At the r2SCAN meta-GGA level, an O dangling bond (backed by one Si) with added H near the interface of SiO2 on Si0.5Ge0.5(001) strained to Si (within non-crystalline SiO₂, 5.5 Å from interface no. 1) (remark: one site in one model; this method missed its lab check) shows a O-H bond length (charge state 0) of 0.963 Å, a harmonic O-H stretch wavenumber (charge state 0) of 3754 cm-1, an anharmonic O-H stretch wavenumber (charge state 0) of 3551 cm-1, a harmonic O-D stretch wavenumber (charge state 0) of 2733 cm-1 and an anharmonic O-D stretch wavenumber (charge state 0) of 2625 cm-1.